DFT results

| Crystal | Case | Functional | Remark | Result |
|---|---|---|---|---|
| β-Si3N4(0001) termination carrying 6.0 NH2 + 6.0 NH per nm² | Cl atom (in Cl4Ta; bonded to Ta; one of 4 alike) of the adsorbed product of the step N-H* + TaCl5 → N-TaCl4* + HCl, coverage 0.67 per nm² | r²SCAN ΔSCF on r²SCAN+rVV10 geometries | its lab check passed, but had no case like this; the product may have lower forms | Cl 2p3/2 core-level binding energy (CLBE, from the surface's pre-adsorption vacuum level, aligned to one measured peak) 202.41 eV |
| pristine monoclinic HfO2(001) | Cl atom (bonded to 2 Hf of the surface; Cl-surface Hf 2.51 to 2.79 Å) of reacted Si2Cl6 (split into Cl4Si2 (on O) and 2 × Cl (on Hf)), coverage 0.95 per nm² | PBEsol ΔSCF on r²SCAN+rVV10 geometries | its lab check passed, but had no case like this; the surface is metastable, as it has a lower form; other products may be lower | Cl 2p3/2 core-level binding energy (CLBE, from the surface's pre-adsorption vacuum level, aligned to one measured peak) 204.87 eV |
| TiN(100) (clean surface) | Cl atom (in Cl3Si; bonded to Si; one of 2 alike) of the adsorbed product of the step Si2Cl6 → SiCl3* + SiCl3* (SiCl3 = trichlorosilyl), coverage 0.86 per nm² | PBEsol ΔSCF on r²SCAN+rVV10 geometries | its lab check passed, but had no case like this; the product may have lower forms; a charge-transfer final state, so the main line may lie higher | Cl 2p3/2 binding energy (referenced to the Fermi level, calibrated to one measured line) 199.77 eV |
| O-covered Ir(111) (0.25 ML, fcc sites, 2×2) | Cl atom (bonded to Mo; Cl-Mo 2.26 Å; one of 2 alike) of intact adsorbed MoCl5, coverage 0.98 per nm² | r²SCAN ΔSCF on r²SCAN+rVV10 geometries | its lab check passed, but had no case like this; may be in another magnetic state; at best metastable, as a reacted form is lower; a bond of the surface opens | Cl 2p3/2 binding energy (referenced to the Fermi level, calibrated to one measured line) 197.22 eV |
| α-cristobalite SiO2 (101) with silanol number αOH = 4.9 nm⁻² (single silanols) | Cl atom (in C6H18ClSb2Si2; bonded to Sb) of the adsorbed product of the step O-SbCl2* + Sb(SiMe3)3 → O-SbCl(Sb(SiMe3)2)* + SiMe3Cl (earlier: SbCl3 binds at O-H and loses Cl as HCl), coverage 0.61 per nm² | r²SCAN ΔSCF on r²SCAN+rVV10 geometries | its lab check passed, but had no case like this; the product may have lower forms; less sure, as electrons probably drifted into a level that the hole pulls down | Cl 2p3/2 core-level binding energy (CLBE, from the surface's pre-adsorption vacuum level, aligned to one measured peak) 204.30 eV |
| hydroxylated (001) surface of monoclinic ZrO2 with 7.5 bridging OH groups per nm² | Cl atom (in Cl2HHfO; bonded to Hf; accepting an H bond from O; one of 2 alike) of the adsorbed product of the step O-HfCl3* + H2O → O-HfCl2(OH)* + HCl (earlier: HfCl4 binds at O-H and loses Cl as HCl), coverage 0.93 per nm² | HSE06 ΔSCF on r²SCAN+rVV10 geometries | its lab check passed, but had no case like this; the product may have lower forms | Cl 2p3/2 core-level binding energy (CLBE, from the surface's pre-adsorption vacuum level, aligned to one measured peak) 203.29 eV |
| bare NiSi (010) substrate (Pnma axes, b < a, c) | Cl atom (in Cl4W; bonded to W) of reacted WCl5 (split into Cl4W (on Ni and Si) and Cl (on Si)), coverage 0.89 per nm² | r²SCAN ΔSCF on r²SCAN+rVV10 geometries | its lab check passed, but had no case like this; the thin slab distorts; the surface is metastable, as it has a lower form; other products may be lower; a charge-transfer final state, so the main line may lie higher | Cl 2p3/2 binding energy (referenced to the Fermi level, calibrated to one measured line) 198.31 eV |
| hydroxylated α-Al2O3(1-102), with 4.1 terminal OH and 4.1 bridging OH per nm² | Cl atom (bonded to Al of the surface; accepting 2 H bonds from O) of reacted SiH2Cl2 (split into ClH2Si (on O) and Cl (on Al)), coverage 0.82 per nm² | PBEsol ΔSCF on r²SCAN+rVV10 geometries | its lab check passed, but had no case like this; other products may be lower | Cl 2p3/2 core-level binding energy (CLBE, from the surface's pre-adsorption vacuum level, aligned to one measured peak) 203.90 eV |